Simulation summary

According to r2SCAN+rVV10, the reaction SiHCl3(g) → SiCl3* + H* (dissociative adsorption) at neighbouring atoms of two dimers in one row (bare Si and bare Si) on clean Si(001)-2×1 (2.36 nm² cell) (remark: the path was followed in a higher electronic state) has a product-state bond length of the newly formed Si–Si bond of 2.32 angstrom and a H-Si bond length of the newly formed bond in the product of 1.49 angstrom.
According to r2SCAN+rVV10, the reaction Si-N + H2S → Si-SH + H-N of one molecule with one Si-N bond in Si<sub>3</sub>N<sub>4</sub> in non-crystalline form (precursor complex for attack at the Si of one SiN4 unit, on a typical 1.74 Å bond whose leaving N is shared by 3 Si at 109° and 130° to it) (remark: a learned potential made the glass; other bonds change too) has a Bader charge on Si at the site of attack of 3.10 e, a QTAIM charge of the leaving N atom of -2.28 e, a Bader effective charge of the S atom originating from the molecule of -0.08 e and a partial charge (Bader) on the transferred H of 0.00 e.
According to r2SCAN+rVV10, B2H6 adsorbed on dried a-SiO<sub>2</sub> with strained, exposed Si sites and 1.4 free OH/nm² (slab cell with a surface area of 1.45 nm²) (remark: not checked against measurements; one patch of a glass that a learned potential made; the slab has a lower form) has a molecular ΔE<sub>ads</sub> (negative for binding) of -0.38 eV.
At the dielectric-dependent range-separated hybrid r2SCAN level, oxygen substituting for boron next to an adsorbed hydrogen atom in suspended monolayer h-BN shows a most stable charge state for E<sub>F</sub> at midgap of 0.00 e, a maximum stable defect charge q<sub>max</sub> of 1 e and a lowest stable charge state of -1 e.
At the HSE06 ΔSCF level, an O atom (bonded to 2 Si at 1.61 to 1.67 Å with an angle of 137°; 3.3 Å from the defect's centre; 0.4 Å into the amorphous SiO2 from the interface) at a Si dangling bond (backed by three Si, a centre of the Pb family) (charge -1; 0.6 Å into the Si from the interface) in a stack of SiO<sub>2</sub>/Si(110) interface (remark: atoms' shifts narrowly missed their lab check; one small model of the interface) shows an O 1s core-level shift with respect to the mean binding energy in the interior of a-SiO<sub>2</sub> without the defect of -1.58 eV.
According to rev-vdW-DF2, CH<sub>3</sub>N(CH<sub>2</sub>)CH<sub>3</sub>_ads on ruthenium (0001) has a net Bader charge of the adsorbate of -0.18 e, a ΔΦ<sub>ads</sub> at an area of 1.02 nm² per adsorbate of -1.11 eV and a highest-frequency harmonic mode of the adsorbate of 3023 cm⁻¹.
At the transition-state theory on optB88-vdW//r2SCAN+rVV10 level, the reaction Hf(MeCp)2Me2 → Hf(MeCp)Me2* + MeCp* (Hf(MeCp)2Me2 = dimethylbis(methylcyclopentadienyl)hafnium) on bare Pt(111) (1.07 nm² cell, gas at 10 Pa) (remark: r2SCAN+rVV10 missed its lab check on sticking probabilities; a higher saddle may lie on the way; a lower, reacted state exists; crowded by its periodic images; its electronic state is in doubt; the saddle may be that of another motion) shows an Arrhenius activation energy of the reaction from the adsorbed state at 250 °C of 0.08 eV, a log10 k<sub>fwd</sub> (k<sub>fwd</sub> in s⁻¹, adsorbed reactant) at 250 °C of 11.7, a log k<sub>b</sub> (base 10, backward reaction, s⁻¹) at 250 °C of -1.5 and a log10 of the reaction probability at 250 °C of 0.0.
According to r2SCAN + spin-orbit coupling + Boltzmann transport with a constant mean free path, C15 TaCr<sub>2</sub> (relaxed using the r2SCAN functional) (remark: the same calculation in r2SCAN missed its lab check) has an apparent carrier concentration from the magnitude of the mean Hall coefficient at 295 K of 6.78 ×10²² cm⁻³ and a 295 K Hall mobility per nm of MFP of 0.881 cm²/(V s).
At the a collision-limit estimate on ωB97M(2)//PBE0-D3(BJ) level, the gas-phase reaction SnCl2(NMe2)2 → SnCl2(NMe2) + NMe2 (remark: not checked against measurements) shows an upper limit of log10 k∞ (k∞ in s⁻¹) at 200 °C of -4.5, an upper limit of log10 k∞ (k∞ in s⁻¹) at 300 °C of -0.1 and an upper limit of log10 k∞ (k∞ in s⁻¹) at 400 °C of 3.0.
According to ωB97M-V//ωB97X-D3(BJ), gaseous RhOF2 (name: difluorooxorhodium) has a Rh(4d) character of the attached electron's orbital at the anion's equilibrium geometry of 53 %, an O(2p) character of the attached electron's orbital at the anion's equilibrium geometry of 27 %, a F(2p) character of the attached electron's orbital at the anion's equilibrium geometry of 14 %, a Rh(5s) character of the attached electron's orbital at the anion's equilibrium geometry of 4 % and a r.m.s. radius of the attached electron's orbital in the geometry-optimised anion of 1.4 angstrom.
According to a collision-limit estimate on PBE0-D3(BJ), the gas-phase reaction [SrCl2]2 → 2 SrCl2 (remark: not checked against measurements) has an upper limit of log10 k∞ (k∞ in s⁻¹) at 200 °C of -7.0, an upper limit of log10 k∞ (k∞ in s⁻¹) at 300 °C of -2.5 and an upper limit of log10 k∞ (k∞ in s⁻¹) at 400 °C of 0.6.
At the r2SCAN on HSE06 geometries level, the N-C pair (N<sub>O</sub>–C<sub>O</sub>) in α-alumina (charge 0, spin 1/2, about C1 symmetry, nucleus: Al with 5 O at 1.84 to 2.01 Å and 1 N at 1.92 Å, 2.81 Å from the atom with the most spin) shows a Voronoi spin population of the atom of 0.018 electrons.